- ordered In0.5Ga0.5As (P-42c): DFT-r2SCAN volume 25.5 Å³/atom
- TiVSb4 (P4/mcc), no spin: DFT-r2SCAN volume 20.9 Å³/atom
- MgMo3Te4 (P-1): DFT-r2SCAN volume 25.3 Å³/atom
- Li4Cd2SnGeO8 (Pm): HSEsol net magnetization 0.00 μB per atom